Calculations on Al1 Cu1 Rh14 (P4/mmm) with r2SCAN+D3(BJ) yield an electronic DOS in a window of about ±0.4 eV centered on the Fermi energy of 1.240 states/eV per atom.
With r2SCAN+SOC, we obtain for the neutral germanium vacancy (V_Ge) in Ge2 La1 Mg1 Pt1 (I-4m2) (supercell size: 25 atoms) an electronic DOS in a window of about ±0.4 eV centered on the Fermi energy of 0.376 states/eV per atom.
With r2SCAN, we obtain for Mo3 Rh1 (Pm-3n) an electronic DOS in a window of about ±0.4 eV centered on the Fermi energy of 1.134 states/eV per atom.
With PBEsol, we obtain for a magnesium substitutional on sodium (Mg_Na) (site 1 of 2) in MgZn2-type Na2Ba (site fraction 1/24) an electronic DOS in a window of about ±0.4 eV centered on the Fermi energy of 0.816 states/eV per atom.